Calculations on TaCrC$_{2}$ (R$\bar{3}$m) with WC yield an electronic DOS in a window of about ±0.2 eV centered on the Fermi energy of 0.551 states/eV per atom, an average Fermi velocity of 3.525 10⁵ m/s, a degree of spin polarisation around E$_{F}$ of 31.67 % and a largest on-site spin moment of 1.601 μB. With SCAN, we obtain for Ta$_{3}$MoSi$_{4}$ (Pm) an electronic DOS in a window of about ±0.2 eV centered on the Fermi energy of 0.504 states/eV per atom. Calculations on SnBi (I$\bar{4}$m2) with DFT-r2SCAN yield an electronic DOS in a window of about ±0.2 eV centered on the Fermi energy of 0.503 states/eV per atom, an average Fermi velocity of 11.24 10⁵ m/s and an energy per atom referenced to the Cmce structure of -31.79 meV/atom. With DFT-PBE, we obtain for ordered Ge$_{0.5}$Si$_{2.5}$C (Pmm2) ((001) in-plane biaxial strain of +1%, no out-of-plane cell relaxation) an electronic DOS in a window of about ±0.2 eV centered on the Fermi energy of 0.065 states/eV per atom, a strain energy per atom of 2.321 meV/atom and a mean in-plane normal stress in the tension-positive convention of 2.727 GPa.